Compound  Space group  Case  Functional  Remark  Result
In₇LiBa₂  P4̄m2, No. 115  -  MS0  doubtful  D(E) averaged from about 0.2 eV below to about 0.2 eV above EF 0.361 states/eV per atom
WMo2S2Se4  Cm  -3.6% biaxial strain in the (001) plane  MS-B86bl  -  calculated minimum direct band gap 1.478 eV
V₂S₅ (vanadium pentasulfide)  Pmmn, No. 59  -  r²SCAN  doubtful: it includes the strain energy of another functional's geometry  ΔEf -0.63 eV per atom
VTi₂Se₆  C2/m, No. 12  -  TASK  -  calculated VBM–CBM gap 0.00 eV
HfCrN  P4/nmm  -  BEEF-vdW  -  D(E) averaged from about 0.2 eV below to about 0.2 eV above EF 0.543 states/eV per atom
Pd₇Mn₃  C2/m, No. 12  non-spin-polarized  PBEsol  -  volume per atom 13.5 A^3/atom
TiCoGe  P-62m  at 5 GPa  PBEsol  -  net spin moment 0.03 μ_B/atom
Y2ZrIr3  P4/mmm  -  PET-MAD-S 1.6 (machine-learned potential)  without LO-TO splitting  highest-frequency Γ mode without LO–TO splitting 211 cm⁻¹